Simulation summary

Crystal, Symmetry, System, Method, Elastic Debye temperature [K], lab value
monoclinic Pt2AuCu2, "C2/m, no. 12", -, PET-OMat-S (machine-learned potential), 225.2, -
tetragonal Mg2CdHgTe4, "I-4, no. 82", -, HSE06, 168.6, -
orthorhombic Al3P2As, "C222, no. 21", -, PET-OMat-S (machine-learned potential), 474.1, -
orthorhombic silicon carbide, "I2_12_12_1, no. 24", -, r2SCAN, 1002, "SiC (3C, F-43m): Debye temperature 1200 K (300 K)"
tetragonal Cd5S3Te2, "I-4m2, no. 119", -, PBEsol, 187.5, -
monoclinic NbSi4GeC4, "Cm, no. 8", -, PBEsol, 633.4, -
Cs2Sb2SeTe3, P1, -, PBEsol, 89.72, -
cubic PdSnTe, "F-43m, no. 216", -, PBEsol, 189.3, -
orthorhombic lead bromide, -, -, PBEsol, 112.4, -
rhombohedral BaCaCuIn, "R3m, no. 160", -, PBEsol, 156.8, -
orthorhombic NbTaMo4, "Cmmm, no. 65", -, HSE06, 430.5, -
tetragonal MoCu, "P4/mmm, no. 123", -, r2SCAN, 334.5, -
BaAuGe3, I4mm, -, PBEsol, 247.8, -
MgZnSi2Sb4, I-4, -, PBEsol, 249.6, -
orthorhombic Cd5Hg2S6Se, "Imm2, no. 44", -, PBEsol, 194.2, -
LaSeO3Cl, P21/m, -, HISS, 231.7, -
SnSi5, I-4m2, -, WC, 468.2, -
tetragonal AgScS2, "I-42d, no. 122", -, PBEsol, 177.7, -
rhombohedral Sr4GeSn, "R-3m, no. 166", -, PBEsol, 201.7, -
orthorhombic LaTaN2O, "Pmc2_1, no. 26", -, PBEsol, 463.1, -
monoclinic Mg4TaNbN6, "Cm, no. 8", -, PET-MAD-S 1.6 (machine-learned potential), 462.6, -
MgSO4, Cmcm, at 2.5 GPa, r2SCAN, 672.7, -
orthorhombic ScInN2, "Cmmm, no. 65", -, r2SCAN, 626.7, -
Ni2CuIn, I4/mmm, -, PBEsol, 358.5, -
triclinic MgAs4O8, "P-1, no. 2", -, PBEsol, 310.1, -
trigonal Sn7Ge3PbSi, "P3m1, no. 156", -, PET-MAD-S 1.6 (machine-learned potential), 209.5, -
orthorhombic SrAl2S2Se2, "Cccm, no. 66", -, PET-OMat-S+D3(BJ) (machine-learned potential), 293.2, -
NbCuZn, P-6m2, -, PBEsol, 396.3, -
GaTaO4, C2/m, -, SevenNet-0+D3(BJ) (machine-learned potential), 421.6, -
CsRbPdH4, Pmmm, -, PBEsol, 178.4, -
In3PSb2, P3m1, -, HSE06, 229.3, -
tetragonal W2GaP, "P4mm, no. 99", -, HSEsol, 452.6, -